First-principles data

r2SCAN+rVV10 predicts that K₃SbBr₆ [P2₁/c] has a zz component of the Sb electric-field-gradient tensor in its principal axis system of 1.66 ×10²¹ V/m², a ηQ(Sb) of 0.44, an absolute value of eQV_zz/h at the antimony nucleus of 21.8 MHz and a highest Sb NQR frequency of 6.31 MHz.

r2SCAN+rVV10 predicts that CsCuAm₂Se₄ [Cmcm] has a zz component of the Cs electric-field-gradient tensor in its principal axis system of 4.07 ×10²¹ V/m², a ηQ(Cs) of 0.80, an absolute value of eQV_zz/h at the cesium nucleus of 0.337 MHz, a highest Cs NQR frequency of 0.067 MHz, a zz component of the Cu electric-field-gradient tensor in its principal axis system of -1.81 ×10²¹ V/m² and a ηQ(Cu) of 0.75.

r2SCAN gives CaAg₂F₈ [I422] a zz component of the Ag electric-field-gradient tensor in its principal axis system of -22.4 ×10²¹ V/m², a ηQ(Ag) of 0.11, a zz component of the Ca electric-field-gradient tensor in its principal axis system of 0.63 ×10²¹ V/m², a ηQ(Ca) of 0.00, an absolute value of eQV_zz/h at the calcium nucleus of 0.620 MHz and a highest Ca NQR frequency of 0.133 MHz.

r2SCAN gives CaLaAu₁₀ [Pmmm] a zz component of the Ca electric-field-gradient tensor in its principal axis system of 2.94 ×10²¹ V/m², a ηQ(Ca) of 0.06, an absolute value of eQV_zz/h at the calcium nucleus of 2.90 MHz, a highest Ca NQR frequency of 0.621 MHz, a zz component of the La electric-field-gradient tensor in its principal axis system of 10.9 ×10²¹ V/m² and a ηQ(La) of 0.11.

r2SCAN predicts that YScAg [I4mm] has a zz component of the Ag electric-field-gradient tensor in its principal axis system of -4.46 ×10²¹ V/m² and a ηQ(Ag) of 0.00.

r2SCAN+rVV10 predicts that K₄NiP₂S₈ [P1̄] has a zz component of the Ni electric-field-gradient tensor in its principal axis system of -18.0 ×10²¹ V/m², a ηQ(Ni) of 0.03, an absolute value of eQV_zz/h at the nickel nucleus of 70.6 MHz, a highest Ni NQR frequency of 35.3 MHz, a zz component of the P electric-field-gradient tensor in its principal axis system of -2.09 ×10²¹ V/m² and a ηQ(P) of 0.91.

r2SCAN gives TmIrGe [Pnma] a zz component of the Ge electric-field-gradient tensor in its principal axis system of 4.57 ×10²¹ V/m², a ηQ(Ge) of 0.53, an absolute value of eQV_zz/h at the germanium nucleus of 21.7 MHz and a highest Ge NQR frequency of 3.53 MHz.

r2SCAN gives BaPdO(AsO₄) [C2/c] a zz component of the Ba electric-field-gradient tensor in its principal axis system of 5.85 ×10²¹ V/m², a ηQ(Ba) of 0.16, an absolute value of eQV_zz/h at the barium nucleus of 33.4 MHz, a highest Ba NQR frequency of 16.8 MHz, a zz component of the As electric-field-gradient tensor in its principal axis system of 6.63 ×10²¹ V/m² and a ηQ(As) of 0.62.

r2SCAN+rVV10 predicts that Yb2ZnSe4 [Fd-3m] has a zz component of the Zn electric-field-gradient tensor in its principal axis system of -0.02 ×10²¹ V/m², a zz component of the Se electric-field-gradient tensor in its principal axis system of 10.3 ×10²¹ V/m² and a ηQ(Se) of 0.05.

r2SCAN+rVV10 gives PdSeO₃ (palladium(II) selenite) [C2/m] a zz component of the Se electric-field-gradient tensor in its principal axis system of -35.7 ×10²¹ V/m² and a ηQ(Se) of 0.19.

r2SCAN predicts that rhombohedral AgBiSe2 [R-3m] has a zz component of the Ag electric-field-gradient tensor in its principal axis system of 0.73 ×10²¹ V/m², a ηQ(Ag) of 0.00, a zz component of the Bi electric-field-gradient tensor in its principal axis system of 0.98 ×10²¹ V/m², a ηQ(Bi) of 0.00, an absolute value of eQV_zz/h at the bismuth nucleus of 9.98 MHz and a highest Bi NQR frequency of 1.66 MHz.

r2SCAN predicts that LiNbAs₂O₇ [P1] has a zz component of the Li electric-field-gradient tensor in its principal axis system of 0.16 ×10²¹ V/m², a ηQ(Li) of 0.46, an absolute value of eQV_zz/h at the lithium nucleus of 0.155 MHz, a highest Li NQR frequency of 0.080 MHz, a zz component of the Nb electric-field-gradient tensor in its principal axis system of 7.24 ×10²¹ V/m² and a ηQ(Nb) of 0.38.

r2SCAN predicts that YZnAsS [R3̄m] has a zz component of the As electric-field-gradient tensor in its principal axis system of -5.02 ×10²¹ V/m², a ηQ(As) of 0.00, an absolute value of eQV_zz/h at the arsenic nucleus of 37.8 MHz, a highest As NQR frequency of 18.9 MHz, a zz component of the S electric-field-gradient tensor in its principal axis system of -0.127 ×10²¹ V/m² and a ηQ(S) of 0.00.

r2SCAN predicts that ivsite (Na₃(HSO₄)(SO₄)) has a zz component of the H electric-field-gradient tensor in its principal axis system of 1.28 ×10²¹ V/m², a ηQ(H) of 0.41, an absolute value of eQV_zz/h at the hydrogen nucleus of 0.088 MHz and a highest H NQR frequency of 0.075 MHz.

r2SCAN predicts that Nb₂MoRu [P4/mmm] has a zz component of the Nb electric-field-gradient tensor in its principal axis system of 0.94 ×10²¹ V/m², a ηQ(Nb) of 0.56, an absolute value of eQV_zz/h at the niobium nucleus of 7.31 MHz, a highest Nb NQR frequency of 1.19 MHz, a zz component of the Mo electric-field-gradient tensor in its principal axis system of -6.28 ×10²¹ V/m² and a ηQ(Mo) of 0.00.

r2SCAN gives Eu2In [Pnma] a zz component of the In electric-field-gradient tensor in its principal axis system of 5.97 ×10²¹ V/m², a ηQ(In) of 0.70, an absolute value of eQV_zz/h at the indium nucleus of 112 MHz and a highest In NQR frequency of 17.8 MHz.

r2SCAN gives Ba2BiSbO6 [R-3] a zz component of the O electric-field-gradient tensor in its principal axis system of 9.23 ×10²¹ V/m², a ηQ(O) of 0.04, an absolute value of eQV_zz/h at the oxygen nucleus of 5.71 MHz and a highest O NQR frequency of 1.71 MHz.

r2SCAN predicts that rutile lead(IV) oxide has a zz component of the Pb electric-field-gradient tensor in its principal axis system of 12.6 ×10²¹ V/m², a ηQ(Pb) of 0.68, a zz component of the O electric-field-gradient tensor in its principal axis system of -12.8 ×10²¹ V/m², a ηQ(O) of 0.18, an absolute value of eQV_zz/h at the oxygen nucleus of 7.91 MHz and a highest O NQR frequency of 2.36 MHz.

r2SCAN predicts that BaPd₃Zn₉ [C2/m] has a zz component of the Ba electric-field-gradient tensor in its principal axis system of 8.96 ×10²¹ V/m², a ηQ(Ba) of 0.02, an absolute value of eQV_zz/h at the barium nucleus of 51.1 MHz and a highest Ba NQR frequency of 25.6 MHz.

r2SCAN predicts that YAu₂Al₅ [Immm] has a zz component of the Y electric-field-gradient tensor in its principal axis system of 9.24 ×10²¹ V/m² and a ηQ(Y) of 0.09.

r2SCAN+rVV10 predicts that Cs2Y2NpS6 [C2/m] has a zz component of the Cs electric-field-gradient tensor in its principal axis system of -13.2 ×10²¹ V/m², a ηQ(Cs) of 0.05, an absolute value of eQV_zz/h at the cesium nucleus of 1.10 MHz, a highest Cs NQR frequency of 0.235 MHz, a zz component of the Y electric-field-gradient tensor in its principal axis system of 2.61 ×10²¹ V/m² and a ηQ(Y) of 0.11.

r2SCAN gives RhPdZnSn [I4̄m2] a zz component of the Zn electric-field-gradient tensor in its principal axis system of -1.97 ×10²¹ V/m², a ηQ(Zn) of 0.00, an absolute value of eQV_zz/h at the zinc nucleus of 5.82 MHz, a highest Zn NQR frequency of 1.75 MHz, a zz component of the Sn electric-field-gradient tensor in its principal axis system of -6.44 ×10²¹ V/m² and a ηQ(Sn) of 0.00.

r2SCAN gives Sr₂BN₂Cl [Pnma] a zz component of the B electric-field-gradient tensor in its principal axis system of -3.53 ×10²¹ V/m², a ηQ(B) of 0.03, an absolute value of eQV_zz/h at the boron nucleus of 3.46 MHz, a highest B NQR frequency of 1.73 MHz, a zz component of the Cl electric-field-gradient tensor in its principal axis system of -1.69 ×10²¹ V/m² and a ηQ(Cl) of 0.74.

r2SCAN predicts that Cu2IrGa [P4/mmm] has a zz component of the Cu electric-field-gradient tensor in its principal axis system of 5.05 ×10²¹ V/m², a ηQ(Cu) of 0.70, an absolute value of eQV_zz/h at the copper nucleus of 26.9 MHz, a highest Cu NQR frequency of 14.5 MHz, a zz component of the Ga electric-field-gradient tensor in its principal axis system of 7.20 ×10²¹ V/m² and a ηQ(Ga) of 0.00.

r2SCAN+rVV10 gives Tl₂ThSnS₄ [P2/m] a zz component of the Th electric-field-gradient tensor in its principal axis system of 18.6 ×10²¹ V/m², a ηQ(Th) of 0.61, an absolute value of eQV_zz/h at the thorium nucleus of 1397 MHz, a highest Th NQR frequency of 395 MHz, a zz component of the Sn electric-field-gradient tensor in its principal axis system of 2.70 ×10²¹ V/m² and a ηQ(Sn) of 0.42.

r2SCAN+U predicts that Cu₂FeTi₃(PO₄)₆ [P1] has a zz component of the Fe electric-field-gradient tensor in its principal axis system of 1.24 ×10²¹ V/m² and a ηQ(Fe) of 0.24.

r2SCAN+rVV10 predicts that Mg₄In₃Bi₄ [Immm] has a zz component of the Mg electric-field-gradient tensor in its principal axis system of -0.43 ×10²¹ V/m², a ηQ(Mg) of 0.29, an absolute value of eQV_zz/h at the magnesium nucleus of 2.09 MHz and a highest Mg NQR frequency of 0.616 MHz.

r2SCAN gives Fr2RuF6 [P-3m1] a zz component of the F electric-field-gradient tensor in its principal axis system of 13.8 ×10²¹ V/m² and a ηQ(F) of 0.33.

r2SCAN+rVV10 predicts that ZrBi2 [I4/mcm] has a zz component of the Zr electric-field-gradient tensor in its principal axis system of -4.16 ×10²¹ V/m², a ηQ(Zr) of 0.00, an absolute value of eQV_zz/h at the zirconium nucleus of 17.7 MHz, a highest Zr NQR frequency of 5.31 MHz, a zz component of the Bi electric-field-gradient tensor in its principal axis system of -48.0 ×10²¹ V/m² and a ηQ(Bi) of 0.64.

r2SCAN gives Sr₆Pt(CN₂)₂N₃ [P2₁2₁2] a zz component of the C electric-field-gradient tensor in its principal axis system of -3.81 ×10²¹ V/m² and a ηQ(C) of 0.04.

r2SCAN+rVV10 gives Sc2PoS2 [Immm] a zz component of the S electric-field-gradient tensor in its principal axis system of 0.37 ×10²¹ V/m², a ηQ(S) of 0.77, an absolute value of eQV_zz/h at the sulfur nucleus of 0.613 MHz and a highest S NQR frequency of 0.336 MHz.

r2SCAN+rVV10 gives RbKNa₂I₄ [P2/m] a zz component of the Rb electric-field-gradient tensor in its principal axis system of -1.60 ×10²¹ V/m², a ηQ(Rb) of 0.28, an absolute value of eQV_zz/h at the rubidium nucleus of 5.17 MHz, a highest Rb NQR frequency of 2.62 MHz, a zz component of the K electric-field-gradient tensor in its principal axis system of -0.65 ×10²¹ V/m² and a ηQ(K) of 0.21.